[DFT-PBEsol] CdPb₂S₃ [Immm]: lowest optical phonon frequency at Γ (imaginary shown as negative) = -31.46 cm-1
[PET-OMat-S+D3(BJ) (machine-learned potential)] ordered In₀.₇₅Al₀.₂₅As [R3m], +2.4% uniaxial strain along [11-20]: lowest optical phonon frequency at Γ (imaginary shown as negative) = 33.93 cm-1
[HSE12s] LaAl₂Sb [P4/mmm]: lowest optical phonon frequency at Γ (imaginary shown as negative) = -34.02 cm-1
[DFT-r2SCAN] CdZn₂Te₃ [Cc], +1.5% biaxial strain in the (001) plane: lowest optical phonon frequency at Γ (imaginary shown as negative) = 37.45 cm-1, ⟨ε∞⟩ = 7.833, mean long-wavelength refractive index = 2.799
[DFT-PBEsol] Ti₂PdSi₂ [P4/mbm]: lowest optical phonon frequency at Γ (imaginary shown as negative) = 111.1 cm-1
[PET-OMAD-S (machine-learned potential)] Rh₂IrAl₃ [P4/mmm]: lowest optical phonon frequency at Γ (imaginary shown as negative) = 101.0 cm-1
[HISS] Sr2InO3F [P4/nmm]: lowest optical phonon frequency at Γ (imaginary shown as negative) = -44.28 cm-1
[DFT-PBEsol] Li2BaTiO4 [I-42m]: lowest optical phonon frequency at Γ (imaginary shown as negative) = 145.7 cm-1, ⟨ε∞⟩ = 3.796, mean long-wavelength refractive index = 1.948, extraordinary minus ordinary refractive index = 0.036
[DFT-HSE06] PdPt₂Bi₂ [R-3m], +2% biaxial strain in the (0001) plane, other dimensions held: lowest optical phonon frequency at Γ (imaginary shown as negative) = 62.85 cm-1
[DFT-HSE06] SrTiPt₂Ga [I-4m2], -1.5% biaxial strain in the (001) plane, other dimensions held: lowest optical phonon frequency at Γ (imaginary shown as negative) = 95.50 cm-1
[r2SCAN+rVV10] InSbGeTe₄ [R3m], -1% biaxial strain in the (0001) plane: lowest optical phonon frequency at Γ (imaginary shown as negative) = 24.28 cm-1
[DFT-HSE06] MgLi₂SnTe₄ [I-4], at 2 GPa: lowest optical phonon frequency at Γ (imaginary shown as negative) = 40.13 cm-1
[SevenNet-0 (machine-learned potential)] WRu2Pt [P4/mmm]: lowest optical phonon frequency at Γ (imaginary shown as negative) = 70.53 cm-1
[DFT-PBEsol] Sr2CuZnO4 [P4/mmm]: lowest optical phonon frequency at Γ (imaginary shown as negative) = 59.18 cm-1
[DFT-PBEsol] Sc6YInO12 [R-3], on the lattice of Sc6YGaO12: lowest optical phonon frequency at Γ (imaginary shown as negative) = 102.8 cm-1
[DFT-r2SCAN] Rh2Co3Ni [C2/m], +2% uniaxial strain along [001]: lowest optical phonon frequency at Γ (imaginary shown as negative) = 114.0 cm-1
[DFT-r2SCAN] Be₂Zn₃S₄Te [R3m]: lowest optical phonon frequency at Γ (imaginary shown as negative) = 49.75 cm-1, isotropic average of the lattice thermal conductivity tensor at room temperature = 16.51 W m-1 K-1, lattice thermal conductivity perpendicular to the c axis at room temperature = 18.33 W m-1 K-1, isotopically pure lattice thermal conductivity κ_pure at room temperature, averaged over x, y and z = 17.94 W m-1 K-1
[DFT-HSE06] ordered Si₀.₅Ge₀.₅ [P6₃mc]: lowest optical phonon frequency at Γ (imaginary shown as negative) = 43.73 cm-1
[DFT-HSE06] In3SbTe2 [I4/mmm]: lowest optical phonon frequency at Γ (imaginary shown as negative) = 30.11 cm-1
[rVV10] BiSbTe₅ [Cm], -1% uniaxial strain along [010]: lowest optical phonon frequency at Γ (imaginary shown as negative) = 33.72 cm-1
[MACE-MPA-0 (machine-learned potential)] SrNiAgZn₂ [Cmcm]: lowest optical phonon frequency at Γ (imaginary shown as negative) = 54.33 cm-1
[PBE0-1/3] Cu2SiS3 [Cmc21], -3% biaxial strain in the (001) plane: lowest optical phonon frequency at Γ (imaginary shown as negative) = 69.90 cm-1
[DFT-HSE06] ZrAgGa₂ [P4/mmm], -1.5% biaxial strain in the (001) plane: lowest optical phonon frequency at Γ (imaginary shown as negative) = 91.23 cm-1
[DFT-PBEsol] HfPtSi [F-43m]: lowest optical phonon frequency at Γ (imaginary shown as negative) = 183.9 cm-1, ⟨ε∞⟩ = 15.31, mean long-wavelength refractive index = 3.913, extraordinary minus ordinary refractive index = 0.000
[DFT-r2SCAN] CsAlTe₂ [C2], on the lattice of CsGaTe2: lowest optical phonon frequency at Γ (imaginary shown as negative) = 18.86 cm-1, ⟨ε∞⟩ = 3.805, mean long-wavelength refractive index = 1.951
[DFT-r2SCAN] InGeTe₂ [R-3m], +3% biaxial strain in the (0001) plane, other dimensions held: lowest optical phonon frequency at Γ (imaginary shown as negative) = -45.98 cm-1
[DFT-r2SCAN] In3Ga2As2Sb3 [R3m]: lowest optical phonon frequency at Γ (imaginary shown as negative) = 29.25 cm-1, isotropic average of the lattice thermal conductivity tensor at room temperature = 13.28 W m-1 K-1, lattice thermal conductivity perpendicular to the c axis at room temperature = 14.69 W m-1 K-1, isotopically pure lattice thermal conductivity κ_pure at room temperature, averaged over x, y and z = 13.38 W m-1 K-1
[DFT-HSE06] Zr₂FeZn [P4/mmm] (remark: doubtful: the run may have ended in a false, metastable or unconverged electronic or spin state): lowest optical phonon frequency at Γ (imaginary shown as negative) = -250.4 cm-1
[Stillinger-Weber (force field)] ordered ZnS₀.₅Se₀.₂₅Te₀.₂₅ [R3m]: lowest optical phonon frequency at Γ (imaginary shown as negative) = 53.86 cm-1
[PET-OMAD-S (machine-learned potential)] Y₂CuAgSn [Amm2], at 2 GPa: lowest optical phonon frequency at Γ (imaginary shown as negative) = 92.13 cm-1
[DFT-PBEsol] ZrV₃Ru₄ [P4/mmm]: lowest optical phonon frequency at Γ (imaginary shown as negative) = 120.3 cm-1
[HSE06+D3(BJ)] N [C2/c], at 8 GPa: lowest optical phonon frequency at Γ (imaginary shown as negative) = 122.2 cm-1